Simulation summary

r2SCAN gives an O atom (bonded to 1 In and 2 Zn; 3.46 Å from the defect) at interstitial H (charge +1; as a hydroxyl; nearest metals In at 2.7 Å, In at 2.8 Å, Zn at 2.9 Å, In at 3.2 Å and In at 3.6 Å) in a-InGaZnO<sub>4</sub> at a low density of 4.75 g/cm³ (remark: not checked against measurements; a learned potential made the glass; includes a lasting rearrangement of the glass; without the cell's charged background, about 0.2 eV higher per unit of positive charge; with the core hole its sign may differ) an initial-state O 1s core-level binding energy shift relative to the O average in the defect-free film of -0.30 eV and an initial-state contribution to the O 1s binding energy shift, referenced to the same atom with no defect present of -0.06 eV.